Calculated properties

ωB97M-V//ωB97X-D3(BJ) run on the gas-phase ligand exchange WH2(O)F2 + BH3 → WH3(O)F + BH2F (remark: not checked against measurements) finished: reaction enthalpy at 298 K = -59.3 kJ/mol, Gibbs energy of reaction at 100 °C and 1 bar = -64.3 kJ/mol, Gibbs energy of reaction at 200 °C and 1 bar = -65.4 kJ/mol, Gibbs energy of reaction at 300 °C and 1 bar = -66.5 kJ/mol, Gibbs energy of reaction at 400 °C and 1 bar = -67.4 kJ/mol
r2SCAN-D4//ωB97X-D3(BJ) run on gas-phase silylation Ni(CH2CHCH2)Cp + SiHCl3 → Ni(SiCl3)Cp + CH3CHCH2 (remark: not checked against measurements; a ground state's spin is unsure) finished: reaction enthalpy at 298 K = 71.4 kJ/mol
PW6B95-D3(BJ)//ωB97X-D3(BJ) run on protonolysis reaction Co(CH2CHCH2)(CO)3 + (CH3)2NNH2 → Co(CH3N(CH3)NH)(CO)3 + CH3CHCH2 in the gas phase (remark: the same calculation in ωB97M-V missed its lab check on transition metals' reaction enthalpies) finished: reaction enthalpy at 298 K = 19.9 kJ/mol
CCSD(T)//ωB97X-D3(BJ) run on gas-phase oxidative addition Ir(Me-amd)(CO) + H2 → IrH2(Me-amd)(CO), Me-amd: N,N'-dimethylacetamidinate (remark: the same calculation in ωB97M-V missed its lab check on transition metals' reaction enthalpies) finished: reaction enthalpy at 298 K = -188.5 kJ/mol
PW6B95-D3(BJ)//ωB97X-D3(BJ) run on gas-phase protolysis SiH(N(CH3)2)3 + HI → SiI(N(CH3)2)3 + H2 finished: reaction enthalpy at 298 K = -95.4 kJ/mol
PBE0-D3(BJ)//ωB97X-D3(BJ) run on the gas-phase abstraction TiCpCl3 + GeH3 → TiCpCl2 + GeH3Cl (remark: the same calculation in ωB97M-V missed its lab check on transition metals' reaction enthalpies) finished: reaction enthalpy at 298 K = -63.3 kJ/mol
r2SCAN-D4//ωB97X-D3(BJ) run on abstraction Ru(CH2CHCHCH2)(PhEt)(g) + NH2(g) → Ru(cyclo[C(CHCH3)CHCHCHCHCH])(CH2CHCHCH2)(g) + NH3(g), PhEt: ethylbenzene (remark: the same calculation in ωB97M-V missed its lab check on transition metals' reaction enthalpies) finished: reaction enthalpy at 298 K = -80.7 kJ/mol
r2SCAN-D4//ωB97X-D3(BJ) run on gas-phase reaction CoCp2 + Si(NH2)4 → Co(NH2)Cp + Si(NH2)3(cyclo[CHCHCHCHCH]), second reactant: a molecular model of an amino group; surface modeled: silicon nitride (remark: not checked against measurements) finished: reaction enthalpy at 298 K = 206.9 kJ/mol